crystal & symmetry & theory & calculated least direct gap [eV] & calculated band gap with spin-orbit coupling [eV] \\
\hline
C$_{10}$H$_{16}$N$_8$O$_3$ & I4$_1$ & HSE06 hybrid DFT & 4.22 & 4.16 \\